Simulation summary

BaAg₄Sn [F4̄3m] by DFT (r2SCAN) (remark: doubtful: so small a gap may close between the k-points) => theoretical energy band gap 0.0 eV
BeTl₂SnTe₄ [Fmm2] by TASK => theoretical energy band gap 0.4 eV
LiAg₂NbSe₄ [P4̄2m] by DFT (PBEsol) => theoretical energy band gap 1.1 eV
Na₂CuAsO₄ [P1] by hybrid DFT (HSE06) (remark: doubtful) => theoretical energy band gap 2.1 eV
PdBr₂ [Pa3̄] by hybrid DFT (HSE06) => theoretical energy band gap 0.0 eV
PbSrBiSbO6 [F-43m], on the lattice of BaSrBiSbO6 by hybrid DFT (HSE06) => theoretical energy band gap 2.3 eV
RbCuWO4 [I-4], +3% biaxial strain in the (001) plane by DD-r²SCANH => theoretical energy band gap 4.3 eV
NbFe₂Al [P4/mmm] by hybrid DFT (HSE06) => theoretical energy band gap 0.0 eV
C₁₀H₁₀O₂S₂ [C2/c], (010) biaxial strain, ε_∥ = +1.5%, ε_⊥ = 0 by HSE06+D3 => theoretical energy band gap 4.7 eV
AuAlTe₂ [I4̄2d] by hybrid DFT (HSE06) => theoretical energy band gap 1.1 eV
SiSe₂ [P6₃22] by hybrid DFT (HSE06) => theoretical energy band gap 1.1 eV [measured: SiSe2 (phase not stated): band gap = 2.4 eV]
Li₂TeF₆ [P312] by DD-r²SCANH => theoretical energy band gap 6.6 eV
PbS2 [P63mc], on the lattice of SnS2 by hybrid DFT (HSE06) => theoretical energy band gap 0.8 eV
In3ScO6 [R-3], +5.4% shear strain between [11-20] and [0001] by DFT (r2SCAN) => theoretical energy band gap 2.4 eV
Cu2HgGeTe4 [Ama2] by hybrid DFT (HSE06) => theoretical energy band gap 0.0 eV
V₄S₅Se₂Te [P3m1] by HSE06+D3(BJ) => theoretical energy band gap 0.0 eV